Computed values

Q: What does r²SCAN give for S on O's site in monoclinic HfO2 (P21/c) (on the O site with 3 Hf neighbours at a mean 2.08 Å, net spin 0 μB at charge +4 and 1 μB at charge +3, in a metastable form at charge +3) (remark: it has rearranged away from the named sites; the same atoms are lower as another defect; one charge is never the lowest (negative U); the host also self-traps holes; such barriers missed their lab check, and real ones can be far lower)?
A: The classical hole capture barrier at charge +3 from the configuration coordinate diagram is 0.25 eV and the ΔE_b for h⁺ capture (Marcus), initial charge state +3 is 0.10 eV.